YAlSc8Ga2N12 (space group C2/m, #12) by DFT-r2SCAN → average distance from the Al site to its 6 nearest neighbors 2.130 Å